DFT results

| formula | system | method | remark | result |
|---|---|---|---|---|
| substitutional C at the Si site 0.3 Å below the Ni/Si-terminated NiSi(111) surface | indexed with b < a < c | rev-vdW-DF2 | - | height of C above the clean surface's top atoms -0.64 Å; displacement of C from the lattice site 0.48 Å; distance from C to the nearest Ni 1.87 Å; Bader charge of C -0.60 e; largest displacement of a host atom 0.66 Å |
| C in place of one Si atom 1.9 Å below the Si-terminated TaSi2(10-12) surface | C relaxes off the site | rev-vdW-DF2 | - | height of C above the clean surface's top atoms -0.76 Å; displacement of C from the lattice site 1.17 Å; distance from C to the nearest Si 1.95 Å; distance from C to the nearest Ta 2.19 Å; Bader charge of C -1.84 e; largest displacement of a host atom 0.14 Å |
| atomic C on the stepped Ir(211) surface | 1.4 C atoms/nm², most stable site | rev-vdW-DF2 | - | height of C above the clean surface's top atoms 0.79 Å; distance from C to the nearest Ir 1.93 Å; Bader charge of C -0.44 e |
| substitutional C at the Co site 0.2 Å below the Al/Co-terminated CoAl(110) surface | C moves off-site on relaxation | rev-vdW-DF2 | - | height of C above the clean surface's top atoms -0.86 Å; displacement of C from the lattice site 1.98 Å; distance from C to the nearest Co 1.82 Å; distance from C to the nearest Al 1.96 Å; Bader charge of C -1.52 e; largest displacement of a host atom 0.85 Å |
| substitutional C at the Ti site 3.8 Å below the Si/Ti-terminated Ti5Si3(0001) surface | C moves off-site on relaxation | rev-vdW-DF2 | - | height of C above the clean surface's top atoms -4.40 Å; displacement of C from the lattice site 1.25 Å; distance from C to the nearest Si 1.97 Å; distance from C to the nearest Ti 2.07 Å; Bader charge of C -1.86 e; largest displacement of a host atom 0.30 Å |
| Rh(111) with C at the transition state for inward diffusion | 1.8 C/nm², most stable surface site ↔ most stable subsurface site within the top 2.15 Å | rev-vdW-DF2 | - | height of C above the clean surface's top atoms 0.44 Å; distance from C to the nearest Rh 1.79 Å; Bader charge of C -0.37 e |
| single C dopant replacing a host atom 2.3 Å under the Ru(10-11) surface | C moves off-site on relaxation | rev-vdW-DF2 | metastable, as a structure with a displaced host atom lies lower | height of C above the clean surface's top atoms -1.23 Å; displacement of C from the lattice site 1.24 Å; distance from C to the nearest Ru 1.94 Å; Bader charge of C -0.56 e; largest displacement of a host atom 0.28 Å |
| C substituting for one Si atom at a depth of 1.4 Å in Si-terminated NiSi2(111) | C moves off-site on relaxation | rev-vdW-DF2 | metastable, as a structure with a displaced host atom lies lower | height of C above the clean surface's top atoms 0.61 Å; displacement of C from the lattice site 2.35 Å; distance from C to the nearest Si 1.82 Å; distance from C to the nearest Ni 1.89 Å; Bader charge of C -1.69 e; largest displacement of a host atom 0.27 Å |